According to HSE, wurtzite GaN with Ca on 18.8% of the cation sites and compensating vacancies on 6.25% of the N sites (stress-free, one quasi-random Ga39Ca9N45 cell, single domain) (remark: not checked against measurements) has an e33 piezoelectric coefficient of 1.08 C/m², an e31 piezoelectric coefficient of -0.42 C/m², an e15 piezoelectric coefficient of -0.33 C/m² and a clamped-film piezoelectric coefficient e31,f of -0.79 C/m².
At the r²SCAN level, HfO2:Y (Pca2₁, Y on 12.5% of cation sites, 3.12% of O sites vacant for charge balance), dopants filling adjacent (010) cation planes in turn (fully relaxed Hf28Y4O62 supercell, single-domain, x_1 along the long axis and x_3 along P, with P referenced to fluorite) (remark: not checked against measurements) shows an e33 piezoelectric coefficient of -0.99 C/m², an e31 piezoelectric coefficient of -1.24 C/m², an e32 piezoelectric coefficient of -1.26 C/m², an e15 piezoelectric coefficient of -0.10 C/m² and an e24 piezoelectric coefficient of 0.53 C/m².
According to HSE, polar orthorhombic (Pca21) ZrO2 with Zn on 6.25% of the cation sites and Mo on 6.25% of the cation sites (at zero stress, single quasirandom Zr28Zn2Mo2O64 supercell without domain walls, tensor axes: 1 long axis, 3 along P (P = 0 in fluorite)) (remark: not checked against measurements) has an e33 piezoelectric coefficient of -1.93 C/m², an e31 piezoelectric coefficient of -3.18 C/m², an e32 piezoelectric coefficient of -2.46 C/m², an e15 piezoelectric coefficient of -0.43 C/m² and an e24 piezoelectric coefficient of 0.61 C/m².
At the GGA-PBEsol level, wurtzite GaN alloyed with Be and Si at 4.17% and 4.17% of the cation sites, respectively (zero pressure, one Ga44Be2Si2N48 SQS, single-domain state) (remark: not checked against measurements) shows an e33 piezoelectric coefficient of 0.72 C/m², an e31 piezoelectric coefficient of -0.41 C/m², an e15 piezoelectric coefficient of -0.27 C/m² and a clamped-film piezoelectric coefficient e31,f of -0.58 C/m².
At the GGA-PBEsol level, wurtzite ZnS with Mg on 25% of the cation sites (stress-free, one quasi-random Zn36Mg12S48 cell, single domain) (remark: not checked against measurements) shows an e33 piezoelectric coefficient of 0.32 C/m², an e31 piezoelectric coefficient of -0.19 C/m², an e15 piezoelectric coefficient of -0.14 C/m² and a clamped-film piezoelectric coefficient e31,f of -0.31 C/m².
At the r2SCAN+rVV10 level, wurtzite ZnO alloyed with Na and B at 25% and 25% of the cation sites, respectively (zero pressure, one Zn24Na12B12O48 SQS, single-domain state) (remark: not checked against measurements) shows an e33 piezoelectric coefficient of 1.05 C/m², an e31 piezoelectric coefficient of -0.32 C/m², an e15 piezoelectric coefficient of -0.37 C/m² and a clamped-film piezoelectric coefficient e31,f of -0.97 C/m².
At the r2SCAN+rVV10 level, polar orthorhombic (Pca21) ZrO2 with Sr on 6.25% of the cation sites and Nb on 12.5% of the cation sites (at zero stress, single quasirandom Zr26Nb4Sr2O64 supercell without domain walls, tensor axes: 1 long axis, 3 along P (P = 0 in fluorite)) (remark: not checked against measurements) shows an e33 piezoelectric coefficient of -1.45 C/m², an e31 piezoelectric coefficient of -2.36 C/m², an e32 piezoelectric coefficient of -2.42 C/m², an e15 piezoelectric coefficient of -0.17 C/m² and an e24 piezoelectric coefficient of 1.04 C/m².